Computed values

compound, space group, case, theory, remark, result
otherwise adsorbate-free Si(001)-(2×1) capped by one monolayer of Ge, -, "reaction BH* → B* + H* (decomposition of an adsorbed fragment; the group's H moves to a surface Ge atom that is two bonds from its site) bridging the two atoms of one dimer (Ge and Ge), 2.36 nm² simulation cell", RPBE//r2SCAN+rVV10, not checked against measurements; other bonds change too, ΔE_rxn 0.05 eV
"4H-SiC(0001), with one H on each top Si atom", -, "reaction Si-H* + RuCp2 → Si-Ru(C5H5)* + CpH (RuCp2 = bis(cyclopentadienyl)ruthenium), 0.98 nm² cell", r2SCAN+rVV10, on the hexagonally stacked one of this polytype's two terraces, "Ru-Si distance of the bond formed in the reaction, in the product geometry 2.43 Å"
slab of Pca2_1 ZrO2(111) in contact on both sides with the Si face of short-circuited CoSi2(111) electrodes, -, "6 cation layers thick, fluorite-type CoSi2 strained to match the film, abrupt interfaces, single domain, polarization relative to cubic fluorite", HSE06 band edges on the r2SCAN+rVV10 line-up, this method missed its lab check, electron injection barrier at the electrode from which the polarization points away 1.77 eV; conduction-band offset from the electrode Fermi level (P toward the interface) 1.85 eV; p-type Schottky barrier with polarisation pointing away from the interface 3.78 eV; hole SBH at the interface on the head side of the polarization vector 3.71 eV
gaseous SnH2Br2⁻, -, "doublet, anion of: dibromodihydridotin", ωB97X-D3(BJ), -, net Hirshfeld charge on the Sn atom 0.13 e; Hirshfeld atomic charge of each H -0.12 e; Hirshfeld atomic charge of each Br -0.44 e; unpaired spin population on tin from Hirshfeld analysis 0.56; Hirshfeld spin density on each hydrogen atom 0.05; Hirshfeld spin density on each bromine atom 0.17
gaseous PCl2(NEtMe), -, name: dichloro(ethylmethylamino)phosphine, binary-encounter-Bethe (BEB) theory on Hartree-Fock orbitals with an ωB97M-V threshold, not checked against measurements, peak electron-impact TICS 19.1 Å²; E(σ_max) for electron-impact ionization 73 eV
Te_Se point defect in a free-standing Cairo-pentagonal PdSe2 monolayer, -, -, r2SCAN+rVV10, "a lower bound, as the guest's own compounds aren't counted; not checked against measurements", "E^f[D^0] at the Se-rich limit, with solid Te as the Te reservoir 0.12 eV; E^f[D^0] at the Pd-rich limit, with solid Te as the Te reservoir -0.13 eV"
"shorted KNbO3-based FeCAP (P4mm phase, (001) orientation) with V(001) electrodes", -, "17 cation planes thick, ending in NbO2, bcc V strained to fit the film, abrupt single-domain model, planes counted from the interface that the polarization points away from", r2SCAN+rVV10, not checked against measurements; the electrode is strained by up to 5.8%, out-of-plane polar displacement of cations relative to anions in cation layer 7 0.12 Å; out-of-plane polar displacement of cations relative to anions in cation layer 8 0.07 Å; out-of-plane polar displacement of cations relative to anions in cation layer 9 0.12 Å; out-of-plane polar displacement of cations relative to anions in cation layer 10 0.07 Å; out-of-plane polar displacement of cations relative to anions in cation layer 11 0.12 Å; out-of-plane polar displacement of cations relative to anions in cation layer 12 0.07 Å
aqueous cleavage of the Si-H bond of Si(SiH3)(NH2)(OH)-H (a cluster model of silicon with nitrogen) by OH⁻, -, "3 added explicit waters, c(etchant) = 1 mol/L, along the associative path", ωB97M-V/C-PCM//B3LYP-D4, this method missed its lab check; the change with temperature is unreliable, decadic logarithm of the Eyring–Polanyi rate per bond in s⁻¹ at 80 °C with etchant at 1 mol dm⁻³ 5.7
N-for-O substitution in a monoclinic HfO2(010) stack with W(110) electrodes on both sides, -, "1.5 Å from the outermost atomic plane of the electrode at interface 1, coordinated by 1 Hf and 2 W, 9.4×10¹³ cm⁻²", r²SCAN, one site in one model; the defect moves or rebonds away from this site; includes a wider rearrangement of the stack; only its sign was checked against measurements, "change in n-type Schottky barrier height, ΔSBH_n (positive with rising EWF) 0.06 eV"
adsorbed cyclo[C(CH2CH3)(SiI2)CHCHCHCH] on the Ru/Si-terminated CsCl-type RuSi(110) surface, -, -, rev-vdW-DF2, -, shortest adsorbate-to-substrate Si–Ru bond distance 2.32 Å; shortest adsorbate-to-substrate I–Ru bond distance 2.79 Å; maximum C-C bond length within the adsorbate 1.53 Å; C-Si bond length of the adsorbed species 1.97 Å; longest Si–I bond in the adsorbed species 2.81 Å
bare W(110), -, "reaction HfCp(NMe2)3 → C11H22HfN3* + H* (by C-H scission; HfCp(NMe2)3 = (cyclopentadienyl)tris(dimethylamido)hafnium) at a full inhibitor layer of N,N-dimethylaniline (bound by PhNMe2 → C8H10N* + ½ H2; 2.0 per nm²), less one molecule per cell,, 1.48 nm² cell, gas at 10 Pa", transition-state theory on r2SCAN+rVV10, not checked against measurements; assumes that the H is carried off; with estimated vibrations, "log10(r_net / s⁻¹) per site at 150 °C, competing reactions neglected 4.1; log10(r_net / s⁻¹) per site at 250 °C, competing reactions neglected 4.1; log10(r_net / s⁻¹) per site at 350 °C, competing reactions neglected 4.0"
CH3CH(CH2)NC(CH3)NCH(CH3)CH3 on Al/Ni-terminated NiAl(110), -, -, rev-vdW-DF2, -, "net atoms-in-molecules (AIM) charge of the adsorbate -1.53 e; ΔWF on adsorption, 1.64 nm² per adsorbate -0.92 eV; ω_max of the adsorbate (harmonic) 3133 cm⁻¹"
Ni(111): cyclo[CH2CH2CH2CH2CH]* → cyclo[CH2CH2CH2CHCH]* + H*, -, -, RPBE//rev-vdW-DF2, -, "E_TS − E_IS, with the adsorbed reactant as initial state 0.20 eV"
"freestanding Hf0.5Zr0.5O2 membrane with (001) faces and 2 cation layers, derived from the polar oIII polymorph (Pca2_1)", -, "c-axis polarization, alternating hafnium and zirconium planes, uptake of 2 H2O per face, negative face gaining 1 H⁺ from the positive face, both per 26 Å² cell", one-shot HSE06 on r2SCAN+rVV10 orbitals and geometries, not checked against measurements; sensitive to the arrangement of H; the k-mesh can miss a band edge, ionization energy at the positive polar face 6.83 eV; ionization energy of the negative polar surface 7.00 eV; depth of the conduction band minimum below the vacuum level of the positive polar face 0.84 eV; electron affinity of the negative polar surface 1.01 eV; calculated E_g (counting any surface states) 5.99 eV
D022 Al3Ta, I4/mmm, r2SCAN structure, HSE, -, average Fermi velocity 5.66 ×10⁵ m/s
CaZrO3 crystallized in a perovskite lattice, -, "single-domain (111) film, 0% epitaxial strain, P21/c phase, pseudocubic setting a ≤ b ≤ c, T = 0 K, fixed strain", LDA, not checked against measurements, avg. static dielectric constant κ 38.2; static k value in the film thickness direction 38.1; static relative permittivity along the a axis 55.7; static permittivity ε_b 29.5; ε_c(0) 29.5
fcc Au(111)/Ir(111) bimetal junction with fcc Ir, -, "stacking from bottom to top, 12:13 coincidence cell, strain ≤ 1.5%, close-packed rows rotated by 16° from one crystal to the next", r²SCAN, this method missed its lab check; an idealized interface, W_ad of the Au/Ir interface with Au below 2.41 J/m2
bimolecular surface reaction of MoOCl3 and AlH2 adsorbates to AlH2Cl and MoOCl2 adsorbates on the (110) face of molybdenum, -, -, RPBE//rev-vdW-DF2, this method puts whole depositions too far uphill, "reaction energy relative to isolated adsorbed species, without coadsorbate interactions -0.64 eV"
cubic boron nitride (BN), "F-43m, cubic", "nickel at an interstitial site (Ni_{i}), charge state q = 0", r²SCAN, "rough, as a distortion around the defect is nearly unstable", radial force constant of the shortest Ni–N pair 34.5 eV/Å²; k_stretch(Ni–N) for the 2nd closest N atom to Ni 22.9 eV/Å²; Ni–B stretching force constant for the 2 nearest B neighbors 14.6 eV/Å²; k_stretch(Ni–N) for the 3rd nearest N 19.2 eV/Å²; k_stretch(Ni–N) for the 4th nearest N 11.1 eV/Å²; k_stretch(Ni–B) for the 3rd nearest B 6.6 eV/Å²
α-Al2O3, R-3c, "S on O's site, net spin 1 μB at charge +5 and 0 μB at charge +4", r²SCAN, "it has rearranged away from the named sites; an unsure charge correction; such barriers missed their lab check, and real ones can be far lower", "classical h⁺ capture barrier (CCD curve crossing, q_initial = +4) 0.22 eV; Marcus barrier for valence-band hole capture by the +4 charge state 0.20 eV"
"monoclinic (P21/c) ZrO2 with La on 12.5% of the cation sites, Ti on 6.25% of the cation sites and compensating vacancies on 3.12% of the O sites", -, "stress-free, one quasi-random Zr26La4Ti2O62 cell", HSE06 on r2SCAN+rVV10 geometries, not checked against measurements; the polar phase is strongly distorted, "highest occupied state relative to that of the ferroelectric Pca2_1 phase (anion alignment) 0.08 eV; E_CBM − E_CBM(polar Pca21 phase), aligned at the anions 0.18 eV"
"Mg and Sn co-doped wurtzite GaN (4.17% and 4.17% of cation sites, respectively)", -, "fully relaxed Ga44Mg2Sn2N48 supercell, one special quasi-random structure", r²SCAN, not checked against measurements, kt² 1.7 %
amorphous oxide of In and Zn in the atomic ratio 1:3, -, "18 In atoms, quenched structure 4, no defects", r²SCAN, not checked against measurements; a learned potential made the glass, mean initial-state ΔE_B(In 1s) for the 9 sites with In–O coordination number 5 (zero at the mean of all In sites) 0.02 eV; mean initial-state ΔE_B(In 1s) for the 9 sites with In–O coordination number 6 (zero at the mean of all In sites) -0.02 eV
non-crystalline In–Ga–Zn oxide with [In]:[Ga]:[Zn] = 2:1:3, -, "Zn atom (bonded to 4 O; to 3 O without the defect; 2.22 Å from the defect) at an O vacancy (charge +2; the missing O was bonded to 1 In and 2 Zn; nearest metals Zn at 2.2 Å, Zn at 2.3 Å, In at 2.4 Å, Zn at 3.1 Å and In at 3.1 Å)", HSE06 on r2SCAN geometries, "such values missed their lab check; a learned potential made the glass; the sign means little, as η is near 1", ⁶⁷Zn C_Q -27.8 MHz
Mo5Si3, I4/mcm, stoichiometric crystal, r2SCAN + transition-state theory with r2SCAN vibrations, this method missed its lab check on diffusion in compounds; a lower path may exist, "Arrhenius activation energy of the basal-plane mass-transport diffusion coefficient of Mo (not the tracer coefficient) at 300 °C 5.66 eV; log10[D_Mo (cm² s⁻¹)] for net mass transport, not tracer diffusion, at 100 °C, ⊥ c -75.6; log10[D_Mo (cm² s⁻¹)] for net mass transport, not tracer diffusion, at 300 °C, ⊥ c -48.9; log10[D_Mo (cm² s⁻¹)] for net mass transport, not tracer diffusion, at 400 °C, ⊥ c -41.5; in-plane (basal) D_0 for net mass transport of Mo, non-tracer 8 cm²/s; activation volume for Mo diffusion perpendicular to the c axis, net transport rather than tracer 1.26 atomic volumes"
orthorhombic (Pca2_1) Hf0.5Zr0.5O2(001) ferroelectric capacitor with Rh(111) electrodes at zero bias, -, "8 cation layers, ordered cation arrangement, fcc rhodium pseudomorphic to the film, single ferroelectric domain, abrupt junctions, P relative to centrosymmetric cubic fluorite", RPBE on r2SCAN+rVV10 geometries, the same calculation in r2SCAN+rVV10 missed its lab check; the electrode is strained by up to 5.4%; includes any change in the interface's bonding, switching-induced shift of the electron injection barrier (P away from minus toward the electrode) -0.24 eV
"rearranged form of bare β-Si3N4(0001), after replacing 2 N by 3 O at 2.7 places per nm²", -, in-plane supercell area: 1.50 nm2, RPBE//r2SCAN+rVV10, "a rebuilt layer, which a real surface needn't reach", ΔE_vac vs. the unmodified surface (referenced to the potential deep in the slab) 0.21 eV
an O vacancy near the interface of amorphous Al2O3 on amorphous InGaZnO4, -, "1.5 Å into the amorphous InGaZnO4 from interface 1, total charge +1, reaction: H in the O vacancy → the vacancy + H on a nearby anion", r2SCAN + transition-state theory with a kT/h prefactor, one path at one site in one model; not checked against measurements, log10 of the ZPE-corrected forward rate constant in s⁻¹ at 125 °C -4.3; log10 of the ZPE-corrected forward rate constant in s⁻¹ at 400 °C 3.0; base-10 logarithm of the reverse rate constant (s⁻¹) including zero-point energy at 125 °C 2.1; base-10 logarithm of the reverse rate constant (s⁻¹) including zero-point energy at 400 °C 6.8
"EtOH adsorbed on hydroxylated monoclinic HfO2(001), with 7.6 bridging OH per nm²", -, associative (non-dissociative) adsorption at 0.95 nm⁻², ωB97M-V//r2SCAN+rVV10, not checked against measurements, adsorption energy (negative if bound) -1.23 eV
cubic nickel disilicide (NiSi2), "Fm-3m, cubic", "unsupported 1.14-nm-thick nanosheet with (110) faces, made, 6-layer slab", RPBE on rescaled r2SCAN geometries, not checked against measurements, energy ΔE above the bulk crystalline phase (T = 0 K) 0.137 eV atom⁻¹; surface excess energy based on nominal area at 0 K 0.93 J/m2
clean Si(100)-p(2×2) with buckled dimers, -, "band of the Si-N stretch of N bonded to two C and Si (mixed with the motion of the slab's own bonds; one mode per cell) at the reacting site after the step Hf(NEtMe)4 → Hf(NEtMe)3* + NEtMe*, slab model with a cell area of 1.2 nm²", r2SCAN+rVV10, the product may have lower forms, harm. freq. 671 cm⁻¹; harmonic band position after H → D exchange 612 cm⁻¹
dissociation of adsorbed COOH into adsorbed CO2 and adsorbed H on the Si-terminated (021) surface of C49-TiSi2 (indexed with a < c < b), -, -, harmonic transition-state theory on optB88-vdW//rev-vdW-DF2, the same calculation in rev-vdW-DF2 missed its lab check on barriers, "log10 k_fwd (s⁻¹) at 200 °C 6.4; log10 k_fwd (s⁻¹) at 300 °C 7.5; log10 k_fwd (s⁻¹) at 400 °C 8.2; common logarithm of the rate constant of the back reaction in s⁻¹ per site, at 300 °C and unit coverages 4.5"